DFT results

TaCr$_3$Cu$_2$S$_8$ (P2/m), substitutional cadmium impurity at the copper site (CdCu), 1 out of 4 by PBEsol+DMFT (remark: not the ground state) -> maximum PM-phase persistent d-shell moment 3.216 Bohr magnetons, max. d-shell μ$_{inst}$ 3.433 Bohr magnetons
MnZn$_2$AgS$_4$ (I-42m), substitutional gallium impurity at the zinc site (GaZn), 1 out of 8 by PBEsol+DMFT -> maximum PM-phase persistent d-shell moment 4.289 Bohr magnetons, max. d-shell μ$_{inst}$ 4.368 Bohr magnetons
IrMnCaO$_4$ (P2/m) by PBEsol+DMFT -> maximum PM-phase persistent d-shell moment 3.916 Bohr magnetons, max. d-shell μ$_{inst}$ 3.985 Bohr magnetons
Co$_2$Na$_5$S$_4$Br (I4mm) by PBEsol+DMFT -> maximum PM-phase persistent d-shell moment 2.754 Bohr magnetons, max. d-shell μ$_{inst}$ 2.804 Bohr magnetons
caesium nickel bromide (CsNiBr$_3$) (P6$_3$/mmc) by PBEsol+DMFT -> maximum PM-phase persistent d-shell moment 1.880 Bohr magnetons, max. d-shell μ$_{inst}$ 1.913 Bohr magnetons
CuZr$_6$As$_2$, (10-10) slab, slab thickness of about 13 Å, indexed in the ordered cell, Zr atoms nearest the surface replaced with Nb by PBEsol+DMFT -> maximum PM-phase persistent d-shell moment 0.620 Bohr magnetons, max. d-shell μ$_{inst}$ 1.897 Bohr magnetons, mass enhancement m*/m 1.196
Ga$_5$Co$_4$Mn (P4/mmm) by PBEsol+DMFT -> maximum PM-phase persistent d-shell moment 2.364 Bohr magnetons, max. d-shell μ$_{inst}$ 2.855 Bohr magnetons
LaMn2SiN (Cmcm) by PBEsol+DMFT (remark: not the ground state) -> maximum PM-phase persistent d-shell moment 1.528 Bohr magnetons, max. d-shell μ$_{inst}$ 2.482 Bohr magnetons, mass enhancement m*/m 3.135